Calculated properties

Within DFT-HSE06, Ca at the Al position neighboring Ca at the Al position in wurtzite AlN (space group P63mc, #186) (charge +1, spin 3/2, about C1 symmetry, nucleus: Ca with 5 N at 2.16 to 2.73 Å, part of the defect, 2.28 Å from the atom with the most spin) (remark: the ground state is unsure; the isotropic part lacks core polarization) is found to have an isotropic ⁴³Ca hyperfine coupling a of -7.48 MHz and an axial ⁴³Ca hyperfine coupling b (A∥ = a + 2b) of -2.62 MHz.

Within r²SCAN-D4/SMD//B3LYP-D4, water-induced Ge–Ge bond scission in the GeH2(GeH3)-GeH3 cluster model of germanium in aqueous solution (1 further explicit water, in pure water, direct path with no adduct) (remark: this method missed its lab check) is found to have a Gibbs energy of the reactant complex relative to the separated reactants (25 °C) of 19.2 kJ/mol, a Gibbs energy of the transition state relative to the separated reactants (Ge-O forms, Ge-Ge breaks and H transfer, 25 °C) of 183.2 kJ/mol and a Gibbs energy of the product complex relative to the separated reactants (25 °C) of 39.4 kJ/mol.

Within r²SCAN+rVV10, the etch step (*Ge)(*GeH)(*Si)Si(OH) + HF(g) + H2O(g) → (*Ge)(*Si)SiF(OH) + *GeH2 + H2O(g) (HF breaking the Si-Ge dimer bond, with H2O as the proton's relay) on Si0.5Ge0.5(100), with OH on each dimer's Si and H on its Ge, on alternate sides of the row (at the Si that starts bonded to O at 1.66, Si at 2.36, Ge at 2.40 and Ge at 2.46 Å, whose 2.46 Å bond breaks, 1.22 nm² cell) (remark: not checked against measurements; one random arrangement of the alloy) is found to have a co-adsorption energy of both molecules before reaction (negative if bound) of -1.29 eV and a reaction energy (from the separated reactants to the separated products) of -1.55 eV.

The ligand transfer F* + GaCl3 → Cl* + GaFCl2, which hands Cl to a top Al atom (originally bonded to 2 O and 2 F) on fluorinated α-Al2O3(0001) with 10.2 F/nm² (1.37 nm² cell) was studied in RPBE//r²SCAN+rVV10 (remark: not checked against measurements; the starting site has a lower form), where its energy of the most strongly bound state found (relative to the separated reactants) equals -0.24 eV and its reaction energy (from the most strongly bound state found to the separated products) equals 0.82 eV.

One Kr atom in organosilicate glass (SiCOH) with one methyl group to each Si (modelled as Si22C22O33H66) was studied in transition-state theory on r²SCAN+rVV10 (remark: not checked against measurements; the glass is a bond-switching model; uncertain by an order of magnitude or more; a real film may be far more permeable; in some cells the gas only turns or shifts at the saddle, or the top is approximate, as no saddle converged, or what the saddle joins is unconfirmed, or the barrier is only a lower bound for its path, or one of the path's saddles is unconfirmed, so the barrier may be too low), where its log10 of the permeability in mol/(m s Pa) (dilute gas, 25 °C, median over 5 cells) equals -19.7, its log10 of the permeability in mol/(m s Pa) (dilute gas, 200 °C, median over 5 cells) equals -17.6 and its log10 of the permeability in mol/(m s Pa) (dilute gas, 400 °C, median over 5 cells) equals -16.5.

An O atom (bonded to 3 In and 1 Zn; 3.31 Å from the defect) at an O vacancy holding one H (charge -1; as H on metal; the missing O was bonded to 1 In and 2 Zn; nearest metals Zn at 1.2 Å, In at 1.8 Å, Zn at 2.0 Å, Zn at 3.2 Å and Zn at 3.3 Å) in amorphous mixed oxide of indium, gallium and zinc in the atomic proportions 2:1:3 was studied in LAK on r²SCAN geometries (remark: such values missed their lab check; a learned potential made the glass; it may ionize in a larger cell; metals trap two of the electrons, and in HSE06 such forms are almost never as stable as charge +1), where its quadrupole coupling C_Q of ¹⁷O equals -3.49 MHz.

the reaction Co(acac)3* → Co(CH3C(O)CHC(CH2)O)(acac)2* + H* on Co/Si-terminated CoSi(100) precovered with 2.6 CH3 per nm² (1.56 nm² cell, acac: acetylacetonate) was studied in optB88-vdW//rev-vdW-DF2 (remark: the same calculation in rev-vdW-DF2 missed its lab check on clean surfaces' barriers), where its activation barrier from the adsorbed reactant equals 0.77 eV and its energy of the transition state less that on the clean surface, both relative to the gas equals 0.18 eV.

Within B3LYP-D4/C-PCM, the fifth transition state in the aqueous oxidation of the Ge-Sn bond of GeF3-SnH3 (a cluster model of GeSn) by HO2⁻ (3 further explicit waters, etchant at 1 mol/L, multistep oxidation; at this point: Ge-O forms, O-O breaks and H transfer) is found to have a Ge-Sn distance (bond to the leaving group) of 3.384 Å, a magnitude of the imaginary frequency of 460 cm-1, a Ge-O distance (forming bond) of 2.078 Å and an angle between the forming bond and the bond to the leaving group of 36 degrees.

An O atom (bonded to 2 In and 2 Zn; 2.55 Å from the defect) at two interstitial H from a split H2 (charge 0; as one H on metal and a hydroxyl; the metals nearest to either H are Zn at 1.6 Å, Zn at 2.4 Å, Zn at 2.4 Å, Zn at 2.5 Å and In at 2.6 Å) in a-InZnO (In:Zn = 1:2) was studied in DFT-r2SCAN (remark: not checked against measurements; a learned potential made the glass; with the core hole its sign may differ), where its initial-state O 1s binding-energy shift (relative to its element's mean in the defect-free film) equals -0.18 eV and its initial-state O 1s binding-energy shift (relative to the same atom without the defect) equals -0.02 eV.

Al(C2H5)2(EtCp) adsorbed on Al-terminated Ni2Al3(10-11) was studied in rev-vdW-DF2 (remark: this method missed its lab check on binding energies; an adsorbate's ring lies on the surface, and has nearly left its metal), where its harmonic free energy of adsorption at 10 Pa (200 °C) equals -0.68 eV, its harmonic free energy of adsorption at 10 Pa (300 °C) equals -0.38 eV and its harmonic free energy of adsorption at 10 Pa (400 °C) equals -0.08 eV.

Within DFT-HSE06, Cd at the In position in bixbyite In2O3 (space group Ia-3, #206) (charge 0, spin 1/2, on the In site with 6 O at a mean 2.19 Å, about C2 symmetry, nucleus: In with 6 O at 2.14 to 2.23 Å, 4.33 Å from the atom with the most spin, mean of 2 alike) (remark: the sign means little, as η is near 1) is found to have a quadrupole coupling eQVzz/h of ¹¹⁵In of 124 MHz and a field-gradient asymmetry η of 0.97.

Within B3LYP-D4/C-PCM, NH2O⁻-induced Si–Si bond breaking in SiH(OSiH3)(SiH3)–SiH3 in water (cluster model for native silicon oxide) (3 further explicit waters, etchant at 1 mol/L, associative path) (remark: this method missed its lab check) is found to have a Gibbs energy rise at 25 °C (between the two points that set ωB97M-V's barrier) of 42.7 kJ/mol.

Al- and H-doped o-Hf0.5Zr0.5O2 (Pca2₁), Al on 3.12% of cation sites and H on 1.56% of anion sites (stress-free, one quasi-random Zr16Hf15AlO63H cell) was studied in DFT-HSE06 (remark: not checked against measurements), where its Hill bulk modulus equals 207 GPa and its Hill shear modulus equals 109 GPa.

Within DFT-r2SCAN, thallium-doped Si3Ge (P-4m2) containing 7.5×10²⁰ cm⁻³ of substitutional Tl_Ge (6.25% of that sublattice) (ordered alloy, periodic array of neutral dopants, at the undoped r2SCAN lattice, no spin-orbit coupling) (remark: not checked against measurements) is found to have a Fermi level below the valence band edge (undoped host with as many holes in rigid bands) of 0.285 eV and a density of states at the Fermi level (undoped host with as many holes in rigid bands) of 4.4e+21 per eV per cm³.

Sn at the Hf position neighboring a Li interstitial in monoclinic HfO2 (space group P21/c, #14) (in its lowest form at each charge) was studied in DFT-r2SCAN (remark: not checked against measurements), where its lowest principal value of the elastic dipole (positive if it expands the crystal) (charge +1, Fermi level at the valence band top) equals -2.0 eV, its middle principal value of the elastic dipole (positive if it expands the crystal) (charge +1, Fermi level at the valence band top) equals 5.4 eV and its highest principal value of the elastic dipole (positive if it expands the crystal) (charge +1, Fermi level at the valence band top) equals 8.0 eV.

the reaction Ru(CO)5* → Ru(CO)4* + CO* on Al-terminated RuAl(100) precovered with 14.9 Al per nm² (1.61 nm² cell) was studied in RPBE//rev-vdW-DF2 (remark: an adsorbed state may be short-lived; the surface itself rearranges; the layer is metastable; further bonds break past the saddle), where its activation barrier from the adsorbed reactant equals 0.11 eV.

As on Ga's site next to Te on As's site in zinc-blende GaAs (space group F-43m) (charge 0, spin 1/2, about C3v symmetry, nucleus: As with 4 Ga at 2.45 to 2.46 Å, 6.15 Å from the atom with the most spin, mean of 6 alike) was studied in r²SCAN on HSE06 geometries (remark: rough, as it's sensitive to the k-mesh), where its quadrupole coupling eQVzz/h of ⁷⁵As equals 5.85 MHz.

Within binary-encounter-Bethe (BEB) theory on G0W0 levels//ωB97X-D3(BJ), gaseous GaMe2(OPh) (name: dimethyl(phenoxo)gallium) (remark: not checked against measurements) is found to have a total electron-impact ionization cross section at 10 eV of 0.535 Å², a total electron-impact ionization cross section at 12 eV of 1.60 Å², a total electron-impact ionization cross section at 15 eV of 4.15 Å², a total electron-impact ionization cross section at 20 eV of 9.65 Å², a total electron-impact ionization cross section at 30 eV of 17.5 Å² and a total electron-impact ionization cross section at 50 eV of 24.0 Å².

Within rev-vdW-DF2, an ordered monolayer of the thiol C11H22S (R-SH → RS* + H*, R = undec-10-enyl, H* on a surface anion) on (-111) face of bare monoclinic ZrO2 (4.51 molecules per nm², 2 per cell) (remark: this kind of calculation missed its lab check; such tilts were far too large; protons moved, so the layer isn't quite the equation's product) is found to have a mean tilt of the tails from the surface normal of 41.5 degrees.

Within ωB97M-V/C-PCM//B3LYP-D4, the aqueous cleavage of the Si-O bond of Si(OH)2F-OSiH3 (a cluster model of SiO2) by water (6 further explicit waters, in pure water, associative path) (remark: this method missed its lab check) is found to have a Gibbs energy barrier at 25 °C (largest rise from the reactants or any minimum reached first) of 54.8 kJ/mol and a log10 of the Eyring rate per bond in s⁻¹ (25 °C, in pure water) of 3.2.

interstitial O near the interface of amorphous HfO2 on amorphous InGa3Zn2O8 (0.3 Å into the amorphous InGa3Zn2O8 from interface 1, bonded to 1 O + 2 Zn at charge +1, bonded to 2 Hf + 2 Zn at charge -2) was studied in DFT-HSE06 (remark: one site in one model; this method missed its lab check), where its isotropic O-17 hyperfine coupling of the atom with the most spin (charge state +1) equals -49.9 MHz.

Within DD-RSH-CAM, Ce at the Hf position in ZrHfO4 (space group P21, #4) (an ordered alloy) (remark: this charge state isn't settled) is found to have a distance from the Ce atom to its nearest neighbour, O (charge +2) of 2.11 Å, a displacement of the Ce atom from the lattice site (charge +2) of 0.09 Å, a distance from the Ce atom to its nearest neighbour, O (charge +1) of 2.10 Å, a displacement of the Ce atom from the lattice site (charge +1) of 0.08 Å, a distance from the Ce atom to its nearest neighbour, O (charge 0) of 2.11 Å and a displacement of the Ce atom from the lattice site (charge 0) of 0.10 Å.

NH2 on Ru(0001) with 13.8 preadsorbed O atoms per nm² (1.02 nm² cell) was studied in r²SCAN+rVV10//rev-vdW-DF2 (remark: the same calculation in rev-vdW-DF2 missed its lab check on clean surfaces; the layer rearranges into a higher form than its reference, and a lower one may exist), where its formation energy (against NH3(g) and H2(g)) equals 0.22 eV and its change in adsorption energy from the clean surface (positive if weaker) equals 1.04 eV.

Within HSE06//r²SCAN+rVV10, the removal of one surface atom as SiF4(g) on α-quartz SiO2(10-10) with 7.6 vicinal silanols per nm², after adsorbing 4.6 HF per nm² (1.31 nm² cell) (remark: not checked against measurements; an upper bound) is found to have a removal energy (at the easiest site found, with any ligands taken from the surface) of 2.58 eV.